DFT results

Crystal  Case  Method  Remark  Gain of s electrons in the atom's sphere (relative to the same atom without the defect)
amorphous In-Ga-Zn oxide (In:Ga:Zn = 5:1:6)  In atom (with a share of the trapped electrons; neighbours O at 2.10, 2.11, 2.23 and 2.25 Å; nearest metal In at 2.88 Å; 2.35 Å from the defect) at an O vacancy holding one H (charge -1; as H on metal; the missing O was bonded to 3 In; nearest metals In at 1.9 Å, In at 2.2 Å, In at 2.4 Å, In at 2.5 Å and Ga at 3.6 Å)  DFT (r2SCAN)  a learned potential made the glass; it may ionize in a larger cell; metals trap two of the electrons, and in HSE06 such forms are almost never as stable as charge +1; includes a lasting rearrangement of the glass  0.07